| crystal | functional | remark | E_form [eV] |
|---|---|---|---|
| HfO2 with 4-fold coordinated nitrogen next to tin and niobium for Δμ(O) = −3 eV | VASP (PBEsol, Makov-Payne) | Fermi level 2 eV below the conduction edge | -0.234 |